Calculated properties

| formula | symmetry | system | theory | result |
|---|---|---|---|---|
| CuSi2Zr | P4/nmm | - | DFT-PBEsol | DOS near EF (about ±0.2 eV) 0.423 states/eV per atom |
| CaCu2SSe3Sn | Cm | - | DFT-HSE06 | ΔEf -0.8 eV per atom |
| Li2O | Pnma | +1.6% uniaxial strain along [100], other dimensions held | DFT-r2SCAN | E_strain 0.655 meV per atom; uniaxial stress (tension positive) 3.083 GPa |
| AuPdSn | I4mm | - | HISS | DOS near EF (about ±0.2 eV) 0.282 states/eV per atom |
| Nb2PdZr2 | I4/mmm | - | BLYP | DOS near EF (about ±0.2 eV) 0.977 states/eV per atom |
| RuY | P6_3/mmc | - | optPBE-vdW | DOS near EF (about ±0.2 eV) 0.440 states/eV per atom; ⟨vF⟩ 6.324 10⁵ m/s; orientationally averaged unscreened plasma frequency 5.158 eV; ab-plane unscreened plasma frequency 2.567 eV; c-axis unscreened plasma energy 8.164 eV; orientation-averaged ρλ product 14.95 10⁻¹⁶ Ω m² |
| CdF6SrZn | P312 | - | DFT-HSE06 | computed electronic band gap 6.5 eV |
| La2N4W | Fddd | - | DFT-PBEsol | lowest zone-centre optic mode frequency (negative when imaginary) 60.67 cm-1; ⟨ε∞⟩ 7.257; n∞ (orientational average) 2.694 |